DFT results

1. one H trapped in an O vacancy in amorphous InGaZnO4, mean over sites: HSE06 (relaxed in HSE06) (remark: a learned potential made the glass; not checked against measurements; leaves out levels buried in the valence band, so may be too shallow; some of its traps are shallow in r2SCAN, and may ionise in a larger cell) filled Kohn-Sham defect level relative to the conduction band minimum (charge -1) -0.86 eV
2. Cl substitutional for Cu at the θ-CuAl2 (211) twin boundary, one solute atom per 0.74 nm²: r2SCAN meta-GGA (remark: not checked against measurements) Rice-Wang change in the work of separation per solute atom (negative if embrittling) (solute at its most stable site on either fracture surface) -3.71 eV, change in the work of separation per area (solute at its most stable site on either fracture surface) -0.81 J/m², free-surface segregation energy from a substitutional site in bulk CuAl2 (negative if bound) (solute at its most stable site on either fracture surface) -4.34 eV
3. glassy MgSiO3, reaction Si-O + H2O → Si-OH + H-O of one molecule with one Si-O bond, at one 1.62 Å bond picked as typical, with the attacked Si bonded to 4 O, and the leaving O to 1 Si and 2 Mg at angles of 98° and 130° to the bond: r²SCAN on r²SCAN+rVV10 geometries (remark: the same calculation in r2SCAN+rVV10 missed its lab check on reaction energies; a learned potential made the glass; other bonds change too; the search is unsure in glasses with a metal; the attacked bond doesn't fully break) reaction energy (from the free gas and the empty glass, negative if favourable) 0.56 eV
4. clean Si(100)-p(2×2) with buckled dimers, N atom (bonded to 2 C and Al, and to Si of the surface; one of 2 alike) of intact adsorbed Al(NMe2)3, coverage 0.85 per nm²: r²SCAN ΔSCF on r²SCAN+rVV10 geometries (remark: not checked against measurements) core-level N 1s binding-energy shift (relative to N bonded to 2 C and Al in gaseous Al(NMe2)3) 1.24 eV, initial-state part of the N 1s shift (relative to N bonded to 2 C and Al in gaseous Al(NMe2)3) 3.33 eV, final-state (screening) part of the N 1s shift (relative to N bonded to 2 C and Al in gaseous Al(NMe2)3) -2.09 eV